HfZrO (P3m1), (11-20) surface, 6.5 Å film by WC -> density of states within about 0.2 eV of the Fermi energy 0.744 states/eV per atom
Hf3MoRu2 (P4/mmm), (110) surface, 6.8 Å film by r2SCAN+SOC -> density of states within about 0.2 eV of the Fermi energy 1.033 states/eV per atom
SrZn2 (P6/mmm), (11-20) surface, 11.1 Å film by MVS -> density of states within about 0.2 eV of the Fermi energy 0.682 states/eV per atom
Ti2TaMn (P4/mmm), (110) surface, 12.6 Å film by rev-vdW-DF2 -> density of states within about 0.2 eV of the Fermi energy 1.018 states/eV per atom
RuRh4Pt4 (I4/mmm), (100) surface, 16.3 Å film by HSE06 -> density of states within about 0.2 eV of the Fermi energy 0.936 states/eV per atom
La2GaAl2Ge (P-6m2) by HSE06 -> density of states within about 0.2 eV of the Fermi energy 0.341 states/eV per atom
Ba3LaO4 (I4/mmm) by HSE06 -> density of states within about 0.2 eV of the Fermi energy 0.204 states/eV per atom
SrAuP (Immm), (100) surface, 6.4 Å film by SOGGA -> density of states within about 0.2 eV of the Fermi energy 0.326 states/eV per atom
Sc2Mn2Ga2C (C2/m), (100) surface, 8.7 Å film by r2SCAN+rVV10 -> density of states within about 0.2 eV of the Fermi energy 0.543 states/eV per atom, degree of spin polarisation around E_F 9.61 %, maximum site-projected spin moment 3.656 Bohr magnetons
Mg2NiCu (Fm-3m), (110) surface, 4.3 Å film by optPBE-vdW -> density of states within about 0.2 eV of the Fermi energy 0.588 states/eV per atom
SrPtIn (P2_13), (001) surface, 7.0 Å film by LDA -> density of states within about 0.2 eV of the Fermi energy 0.434 states/eV per atom
Ti2SnN (R3m), (11-20) surface, 9.2 Å film by HSE12s -> density of states within about 0.2 eV of the Fermi energy 0.379 states/eV per atom
Pd2AgCuIn (R3m), (11-20) surface, 8.7 Å film by r2SCAN+rVV10 (remark: doubtful: the cells may differ in a second way, such as a distortion that only some of them made, so their differences needn't come from the stated change) -> density of states within about 0.2 eV of the Fermi energy 0.408 states/eV per atom
Sc6PAs5 (C2/m), (010) surface, 17.1 Å film by PBEsol -> density of states within about 0.2 eV of the Fermi energy 0.195 states/eV per atom
Pd5Au (C2/m), (100) surface, 4.5 Å film by r²SCAN -> density of states within about 0.2 eV of the Fermi energy 1.986 states/eV per atom
Mg8La, (110)-oriented slab, about 14 Å thick ({100} on the underlying cubic axes), with Cd for the outermost Mg by r²SCAN -> density of states within about 0.2 eV of the Fermi energy 0.479 states/eV per atom